We ran PBEsol on HSE06 geometries on the vacancy–gallium complex (VMg–GaMg) in periclase (MgO) (charge 0, spin 1/2, about Cs symmetry, nucleus: Ga with 6 O at 1.95 to 2.13 Å, part of the defect, 4.6 Å from the atom with the most spin) (remark: HSE06, which gave the structure, may spread the hole too far; the isotropic part lacks core polarization) and found that its isotropic hyperfine parameter a(⁶⁹Ga) is -2.90 MHz and its b(⁶⁹Ga) (axial hf term, A∥ = a + 2b) is 0.28 MHz.
We ran HSE06 hybrid DFT on the sulfur–manganese complex (SN–MnGa) in hexagonal GaN (charge 0, spin 5/2, about Cs symmetry, nucleus: Ga with 4 N at 1.91 to 1.96 Å, 3.22 Å from the atom with the most spin, mean of 2 alike) (remark: the isotropic part lacks core polarization) and found that its isotropic hyperfine parameter a(⁶⁹Ga) is 10.4 MHz and its b(⁶⁹Ga) (axial hf term, A∥ = a + 2b) is 0.74 MHz.
We ran r2SCAN on HSE06 geometries on substitutional bismuth on the gallium site (BiGa) in monoclinic Ga2O3 (charge +1, spin 1/2, on the Ga site with 6 O at a mean 2.00 Å, about Cs symmetry, nucleus: Ga with 6 O at 1.93 to 2.09 Å, 5.52 Å from the atom with the most spin, mean of 2 alike) (remark: the isotropic part lacks core polarization; in a test radical the isotropic part was over 25% off the all-electron value) and found that its isotropic hyperfine parameter a(⁶⁹Ga) is 19.5 MHz and its b(⁶⁹Ga) (axial hf term, A∥ = a + 2b) is 0.16 MHz.
We ran HSE06 hybrid DFT on Ga on Hf's site next to W on Hf's site in HfZrO4 (space group Pc) (polar orthorhombic phase, Hf and Zr in alternate (001) planes, charge -2, spin 3/2, about C1 symmetry, nucleus: Ga with 6 O at 1.93 to 2.19 Å, part of the defect, 3.52 Å from the atom with the most spin) (remark: the isotropic part lacks core polarization) and found that its isotropic hyperfine parameter a(⁶⁹Ga) is 30.4 MHz and its b(⁶⁹Ga) (axial hf term, A∥ = a + 2b) is 0.65 MHz.
We ran DD-PBE0 on HSE06 geometries on Ga on As's site next to N on As's site in zinc-blende GaAs (space group F-43m) (charge 0, spin 1, about Cs symmetry, nucleus: Ga with 4 Ga at 2.44 to 2.59 Å, part of the defect and with the most spin) (remark: the ground state is unsure; the isotropic part lacks core polarization) and found that its isotropic hyperfine parameter a(⁶⁹Ga) is -59.6 MHz and its b(⁶⁹Ga) (axial hf term, A∥ = a + 2b) is -37.4 MHz.
We ran DD-PBE0 on HSE06 geometries on the hydrogen–oxygen complex (H_i–O_P) in cubic GaP (charge +1, spin 1/2, about Cs symmetry, nucleus: Ga with 1 H at 2.19 Å and 3 P at 2.33 to 2.34 Å, with the most spin) (remark: this charge is never the stable one; the isotropic part lacks core polarization) and found that its isotropic hyperfine parameter a(⁶⁹Ga) is 672 MHz and its b(⁶⁹Ga) (axial hf term, A∥ = a + 2b) is 94.7 MHz.